First-principles data

formula & system & method & result \\
\hline
homogeneous gas reaction TiI4 + SiH3 → TiI3 + SiH3I (abstraction route) & - & ωB97X-D3(BJ) & internuclear separation of the reacting Ti–I bond in the first reactant 2.49 angstrom; Mayer bond order (MBO) of the reactive Ti–I bond in the first reactant 1.33; Hirshfeld atomic charge on titanium in reactant 1 0.17 e \\
protonolysis reaction TiI4 + (CH3)2NNH2 → Ti(CH3N(CH3)NH)I3 + HI in the gas phase & - & ωB97X-D3(BJ) & internuclear separation of the reacting Ti–I bond in the first reactant 2.49 angstrom; Mayer bond order (MBO) of the reactive Ti–I bond in the first reactant 1.33; Hirshfeld atomic charge on titanium in reactant 1 0.17 e; second reactant's reacting H–N bond length 1.01 angstrom; Mayer bond order of the reacting H-N bond in the second reactant 0.99 \\
the reactant complex of the gas-phase protolysis TiI4 + CH3CH(CH3)OH → Ti(CH3CH(CH3)O)I3 + HI & singlet & ωB97X-D3(BJ) & Ti–I separation for the bond that undergoes scission in the reaction 2.59 angstrom; Ti-I MBO (bond broken on reaction) 1.08; H–O separation for the bond that undergoes scission in the reaction 0.97 angstrom; H-O MBO (bond broken on reaction) 0.92; Ti-O bond distance (bond that forms during the reaction) 2.16 angstrom; Mayer bond order (MBO) of the Ti–O bond created during the reaction 0.34 \\
gaseous TiI3 & - & PBE0-D3(BJ) & interatomic distance between the central titanium atom and the iodine atom of the ligand 2.552 angstrom; partial charge on the central Ti from IAO population analysis 0.97 e; Bader charge of the central Ti atom 1.57 e \\